We ran LDA on Nb2Te3Se3 in Pm (remark: doubtful: it includes the strain energy of another functional's geometry) and found that its mixing energy relative to NbTe3 and NbSe3 in the P21/m structure is 15.04 meV atom⁻¹.

We ran r2SCAN+SOC on neutral Ar at an interstitial site (Ar_i) in tetragonal GaIr2SiSr2 in P4mm (24-atom cell, from the pure elements) and found that its defect formation enthalpy ΔHf is 2.5 eV.

When a tetragonal PdSi3Sr(100) slab in I4mm (6.4 Å film) is calculated with r2SCAN+SOC, the work function is 3.8 eV.

We ran HISS on triclinic FHf9N5Zr3 in P-1 (close pair) and found that its mean density of states in a window of roughly ±0.4 eV centred on EF is 0.335 states/eV per atom.

We ran HSE on a wurtzite-derived Mg2N3Sb(110) slab (5.1 Å film) and found that its calculated electronic band gap is 1.9 eV.

When tetragonal Ga3In2P5 in I-4m2 is calculated with HSE, the cell volume per atom is 22 Å³ per atom.

We ran TM on S-site Bi (Bi_S) (site 3 of 3) in monoclinic HfS3 in P2_1/m (1 in 24) (remark: doubtful: it includes the strain energy of another functional's geometry) and found that its energy of substitution is 4.2 eV.

When a neutral Pd vacancy (V_Pd) (9-fold site) in tetragonal Pd3SiSr in P4/nmm (40-atom cell) is calculated with r²SCAN, the mean density of states in a window of roughly ±0.4 eV centred on EF is 0.399 states/eV per atom.

When Ga-site Zr (Zr_Ga) in CCr2Ga MAX phase (1 in 8) is calculated with HSE, the mean density of states in a window of roughly ±0.4 eV centred on EF is 0.393 states/eV per atom.

When monoclinic CdMg3O8Zn4 in C2 is calculated with DSH, the calculated widest DOS gap near the Fermi level EF is 4.748 eV and the calculated HOMO-LUMO gap is 4.748 eV.

When monoclinic Al3AsB2P4 in Cm is calculated with HISS+SOC, the calculated electronic band gap is 1.6 eV.

When Pb-site As (As_Pb) (5-fold site) in monoclinic Cs3NaPb4 in P2_1/m (1 in 16) is calculated with r2SCAN+rVV10 (remark: doubtful), the energy of substitution is 0.1 eV.